Relaxed structures from a DFT study of the aqueous oxidation of the Ge-Si bond of Ge(SiH3)2(OH)-SiH3 (a cluster model of SiGe) by H2O2 with NH3; 3 further explicit waters, its parts already together, multistep oxidation

They can include metastable forms and fragments. Learned potentials proposed many of the starting structures.

The reactants' complex (1 Ge, 21 H, 1 N, 6 O and 3 Si atoms, singlet), relaxed in B3LYP-D4 in a continuum of water:
32
pbc="F F F"
O -1.101 -0.638 -0.042
Ge -0.11 0.069 1.361
Si 1.522 -1.637 1.785
Si 0.768 2.189 0.652
Si -1.678 0.303 3.168
O 0.172 -1.513 -2.207
O 0.803 -0.335 -2.75
N 3.214 -0.381 -1.645
O -2.752 1.268 -1.015
O -2.257 -3.022 0.693
O -0.808 1.872 -2.81
H -1.771 0.024 -0.363
H 2.601 -1.07 2.634
H 0.888 -2.773 2.502
H 2.101 -2.127 0.511
H 1.619 2.048 -0.554
H -0.351 3.121 0.361
H 1.583 2.745 1.764
H -2.288 -1.019 3.468
H -2.753 1.255 2.785
H -0.988 0.81 4.382
H 1.739 -0.339 -2.309
H -0.29 -1.168 -1.389
H 3.263 0.167 -0.784
H 3.497 -1.334 -1.404
H 3.93 -0.009 -2.274
H -2.812 1.997 -0.379
H -2.093 1.569 -1.693
H -2.442 -2.916 1.638
H -1.87 -2.155 0.421
H -1.116 1.921 -3.728
H -0.219 1.076 -2.779

The products' complex (1 Ge, 21 H, 1 N, 6 O and 3 Si atoms, singlet), relaxed in B3LYP-D4 in a continuum of water:
32
pbc="F F F"
O -1.307 -1.353 -0.837
Ge 0.501 -1.364 -1.144
Si 1.327 -3.609 -0.926
Si 0.719 -0.047 -3.142
Si 1.284 3.205 -0.297
O 1.266 -0.477 0.248
O 0.463 2.011 0.413
N -2.017 1.3 -0.233
O 0.154 -1.011 2.692
O -1.838 -2.498 1.601
O -0.37 1.726 2.908
H -1.543 -1.822 0.004
H 1.048 -4.085 0.452
H 2.79 -3.627 -1.175
H 0.643 -4.486 -1.909
H 2.155 0.213 -3.407
H 0.123 -0.771 -4.293
H 0.006 1.239 -2.938
H 0.416 4.048 -1.177
H 2.389 2.692 -1.165
H 1.916 4.137 0.688
H -1.04 1.674 0.014
H 0.993 0.496 0.277
H -1.901 0.294 -0.496
H -2.642 1.377 0.575
H -2.418 1.823 -1.016
H 0.627 -0.914 1.827
H -0.091 -0.079 2.902
H -1.177 -1.945 2.096
H -2.704 -2.233 1.946
H -0.004 1.911 1.992
H 0.231 2.175 3.52

An intermediate (1 Ge, 21 H, 1 N, 6 O and 3 Si atoms, singlet), relaxed in B3LYP-D4 in a continuum of water:
32
pbc="F F F"
O -0.614 -1.351 -0.707
Ge 0.454 -1.605 -2.384
Si -1.185 -0.414 -3.792
Si 1.735 0.477 -2.15
Si 3.101 -1.417 1.252
O 1.663 -0.529 1.349
O 0.578 -1.479 1.53
N -1.561 1.145 -0.056
O 0.695 2.077 1.453
O -3.32 0.643 2.148
O -1.019 -0.188 3.401
H -1.315 -2.02 -0.688
H -1.649 0.933 -3.324
H -2.449 -1.199 -3.971
H -0.67 -0.196 -5.182
H 2.244 0.869 -3.503
H 1.016 1.682 -1.63
H 2.965 0.368 -1.305
H 3.076 -2.288 0.059
H 3.257 -2.225 2.482
H 4.132 -0.362 1.158
H -2.335 1.031 0.631
H 0.103 -1.447 0.608
H -1.869 1.703 -0.857
H -0.763 1.614 0.421
H -1.246 0.191 -0.374
H 1.123 1.193 1.442
H 1.291 2.646 0.944
H -2.539 0.295 2.648
H -3.911 -0.117 2.042
H -0.453 -0.65 2.74
H -0.534 0.624 3.615

An intermediate (1 Ge, 21 H, 1 N, 6 O and 3 Si atoms, singlet), relaxed in B3LYP-D4 in a continuum of water:
32
pbc="F F F"
O 1.143 0.797 -0.157
Ge 1.671 -0.977 0.142
Si 4.06 -0.79 0.311
Si 1.105 -2.187 -1.86
Si 0.58 -1.799 2.131
O -0.813 -0.442 1.944
O -0.359 0.943 2.022
N -2.304 -0.544 -0.311
O -1.978 3.329 -1.26
O -2.555 2.364 1.228
O -0.792 1.056 -2.097
H 0.524 0.881 -0.918
H 4.433 0.09 1.451
H 4.675 -2.126 0.534
H 4.645 -0.21 -0.929
H 1.702 -3.548 -1.799
H 1.621 -1.501 -3.075
H -0.369 -2.331 -1.997
H 1.586 -2.98 2.211
H 0.993 -1.17 3.422
H -0.637 -2.672 2.041
H -1.803 -0.022 -1.061
H 0.207 1.029 1.197
H -3.216 -0.11 -0.145
H -1.724 -0.522 0.586
H -2.445 -1.515 -0.607
H -2.176 3.044 -0.331
H -1.368 4.077 -1.171
H -1.766 1.873 1.573
H -2.748 3.038 1.897
H -0.692 0.983 -3.058
H -1.2 1.943 -1.914
